Computed values

Q: What does G₀W₀@r2SCAN (with r2SCAN's spin-orbit coupling added) give for AsCs2O6SbSr2 (P3)?
A: The calculated E_g^dir (G0W0+SOC) is 5.67 eV and the calculated ΔE_g (direct minus fundamental, SOC-corrected G0W0) is 0.26 eV.

Q: What does HSE06 give for Al2O5Si (I41/amd) (temperature: 300)?
A: The lattice thermal conductivity along the c axis at 300 K (BTE, HSE06) is 9.10 W/mK.
When Al2O5Si (sillimanite, Pnma) is measured, the thermal conductivity is 9.11 W/(m K) (298 K).

Task: estimate the r2SCAN result for GaMn3O6 (Ia-3).
Answer: largest site-resolved magnetic moment 3.24 μ_B, J_s 0.00 T and energy by which FM order is favored over the best competing order -35 meV per magnetic atom

Q: What does HSE06 give for C8LiNa3Pd2 (Pm)?
A: The calculated band gap E_g is 2.50 eV.

Q: What does HSE06 give for BeIn2S4 (Fd-3m)?
A: The valence-band N_v*K* at the HSE06 level is 17.4, the hole mass m_h along the lowest-mass direction with the HSE06 hybrid functional is 1.54 m₀, the m_h* in the heaviest direction (HSE06) is 1.54 m₀, the HSE06 minimum direct VB1–VB2 splitting near the VBM is 0.00 eV, the assured N_v*K* for holes (HSE06) is 1.9 and the assured hole DOS mass m_dh calculated with the HSE06 hybrid functional is 2.58 m₀.

Task: estimate the r2SCAN+U result for Ac2MoO6Sr (P21/c).
Answer: formation energy per atom -3.13 eV/atom

Task: estimate the r2SCAN result for Sc5Ta2C4N3 (R-3m).
Answer: volumetric mass density 6.94 g/cm³, E_compound − E_competing phases 11 meV atom⁻¹, energy of cohesion 7.16 eV/atom and D(E_F) 0.10 per eV per atom

Task: estimate the r2SCAN result for AlGaGeN4Zn (I-4).
Answer: formation energy per atom -0.73 eV/atom

Task: estimate the HSE06 result for CsCuHfTe3 (P21/m).
Answer: calculated lowest direct bandgap 0.63 eV

Task: estimate the HSE06 result for NaBaHgBi (F-43m).
Answer: calculated lowest direct bandgap 1.10 eV

Task: estimate the r2SCAN+rVV10, at 300 K with vibrations result for O5Tl5V (P1).
Answer: V(300 K) from r2SCAN with phonon contributions 20.69 Å³/atom

Q: What does strained cells' levels (r2SCAN, without spin-orbit coupling) give for S3Sn13Te10 (R3) (temperature: 300, bands: hse06, carriers: holes, doping: 19)?
A: The valence-band deformation potential is 4.4 eV.

Task: estimate the r2SCAN+rVV10 result for AsO6SbTl (P312).
Answer: volumetric mass density 7.03 g/cm³, E_compound − E_competing phases 60 meV atom⁻¹, energy of cohesion 4.12 eV/atom and D(E_F) 0.24 per eV per atom

Task: estimate the r2SCAN+rVV10 result for MgSb2Te2Se2 (R-3m) (temperature: 300).
Answer: c-axis lattice thermal conductivity at 300 K from the Boltzmann transport equation with r2SCAN 0.63 W/mK

Task: estimate the r2SCAN result for AlB4Sc (P6/mmm).
Answer: volumetric mass density 3.48 g/cm³, E_compound − E_competing phases 56 meV atom⁻¹, energy of cohesion 5.88 eV/atom and D(E_F) 0.18 per eV per atom

Q: What does HSE06 give for AsCdPZn (P212121)?
A: The calculated lowest direct bandgap is 1.26 eV.